## trigonal Y₆Ni₂₃ [P3m1, trigonal]
r²SCAN results
remark: the magnetic order is undecided
net spin moment: 0.23 Bohr magnetons per atom

## monoclinic Pd₅Cd [C2/m, monoclinic]
r²SCAN results
remark: the magnetic order is undecided
maximum local magnetic moment: 0.19 Bohr magnetons
saturation magnetization: 0.08 T
magnitude of the spin polarisation P at the Fermi energy: 39 %
energy advantage of parallel spin alignment over the best alternative arrangement: 2 meV per magnetic atom

## triclinic Ba₂Mo₂O₄(OH)F₇ [P1, triclinic]
r²SCAN results
cell volume per atom: 13.8 A^3/atom

## monoclinic TlCu₇Pd₂₄S₁₄ [Cm, monoclinic]
r²SCAN results
cell volume per atom: 15.6 A^3/atom

## TlCu6Pd25S14 [Cm], (001) surface
r²SCAN results
r2SCAN molecular adsorption energy of H₂: -0.49 eV

## rhombohedral LuPaO₄ [R-3m, rhombohedral]
HSE06 results
calculated minimum direct band gap: 4.90 eV

## orthorhombic Sr₃PdO₄ [Pmm2, orthorhombic]
r²SCAN results
E_f: -2.41 eV atom⁻¹

## LaBiW2O9 [C2/c], F on O's site
the study of a defect in HSE06 (on r2SCAN's structures) results
dopant donor ionisation energy from the conduction-band edge calculated with HSE06: 1.44 eV
HSE06 defect acceptor level above the VBM: 4.30 eV
HSE06 energy separation between the deepest defect level and the nearest band edge: 1.44 eV

## tetragonal Cu₂NiAl (001) [P4/mmm, tetragonal], no spin
r²SCAN results
surface energy: 1.90 J m⁻²

## triclinic Zn₁₁InTe₈Se₄ [P1, triclinic]
r2SCAN+rVV10 results
cell volume per atom: 26.8 A^3/atom

## monoclinic Sr₉B₈O₇N₁₂ [Pm, monoclinic]
r2SCAN+rVV10 results
calculated energy gap: 0.67 eV

## 4Hc-TaSe₂
r2SCAN+rVV10 results
remark: the magnetic order is undecided
maximum local magnetic moment: 0.40 Bohr magnetons

## monoclinic LiRh₅In₄ [C2/m, monoclinic]
GGA-PBEsol results
crystallographic density D_x: 10.44 g/cm³
energy above the convex hull of competing phases: -5 meV atom⁻¹
N(E_F): 0.30 per eV per atom

## cubic ordered Ba₀.₂₅Sr₀.₇₅O [Pm-3m, cubic]
HSE06 results
calculated energy gap: 3.89 eV

## As2Se3 [C2/m]
r2SCAN+rVV10 results
net spin moment: 0.00 Bohr magnetons per atom

## monoclinic (CH₄)₁₂(CSe₂) [C2, monoclinic]
r2SCAN+rVV10 results
E_f: -0.21 eV atom⁻¹

## trigonal Ta₃C₂As₂ [P-3m1, trigonal]
r²SCAN results
E_f: -0.43 eV atom⁻¹

## tetragonal AgMg₂GaTe₄ [I-42m, tetragonal]
r2SCAN+rVV10 results
shear modulus of elasticity: 14 GPa
tensile modulus: 39 GPa

## rhombohedral TlO(OH) [R3m, rhombohedral]
HSE06 results
calculated energy gap: 1.76 eV

## orthorhombic CdZnSn₂N₄ [Pmn2₁, orthorhombic]
HSE06 results
calculated minimum direct band gap: 0.88 eV
bandgap calculated with spin–orbit coupling (SOC): 0.88 eV

## triclinic Ca₂Pb₂Mg₂WTeO₁₂ [P1, triclinic]
r2SCAN+rVV10 results
bulk modulus: 144 GPa

## orthorhombic La₃InO₆ [Cmc2₁, orthorhombic]
r2SCAN+rVV10 results
self-trapping energy of the hole polaron: 0.46 eV
energy of the self-trapped hole level above the valence band maximum: 1.56 eV

## trigonal IrPt₅Zn₃Al₃ [P3m1, trigonal]
MS2 results
net spin moment: 0.00 Bohr magnetons per atom

## hexagonal SmMgSi [P-62m, hexagonal]
r²SCAN results
lowest antisite pair formation energy: 1.58 eV